Computed values

We ran r2SCAN+rVV10 on the (101) tetragonal ordered Cd0.5Zn0.5SnN2 surface [I-4, #82] (remark: may be polar) and found that its surface energy per unit area is 2.21 J m⁻². When the (113) tetragonal TiPt5Si surface [P4/mmm, #123] is calculated with LDA, the surface energy per unit area is 2.22 J m⁻². When the (010) monoclinic B3AsP2 surface [Cc, #9] is calculated with r2SCAN, the surface energy per unit area is 1.81 J m⁻². When the (100) cubic MgSc2O4 surface [Fd-3m, #227] is calculated with PBEsol, the surface energy per unit area is 1.19 J m⁻². We ran r2SCAN on the (100) cubic In3TaTe4 surface [I-43m, #217] and found that its surface energy per unit area is 0.13 J m⁻². We ran r2SCAN on the (0001) trigonal Hf2N2Se surface [P-3m1, #164] and found that its surface energy per unit area is 0.95 J m⁻². When the (103) orthorhombic Tb2TeS2 surface [Immm, #71] is calculated with r2SCAN, the surface energy per unit area is 0.53 J m⁻². When the (100) surface of LiBaCuSiTe4 [I-4] is calculated with r2SCAN, the surface energy per unit area is 0.25 J m⁻². When the (011) orthorhombic NiRu surface [Pmmn, #59] is calculated with r2SCAN, the surface energy per unit area is 2.76 J m⁻². We ran r2SCAN on the (100) orthorhombic Ti9Nb9Zn17Ga37 surface [Immm, #71] and found that its surface energy per unit area is 1.31 J m⁻². We ran r2SCAN on the (001) triclinic Er3As5O12 surface [P1, #1] (alternative slab cut) (remark: may be polar) and found that its surface energy per unit area is 0.85 J m⁻². We ran r2SCAN+rVV10 on the (111) orthorhombic Cs2LiAlAs2 surface [Pmmn, #59] and found that its surface energy per unit area is 0.36 J m⁻².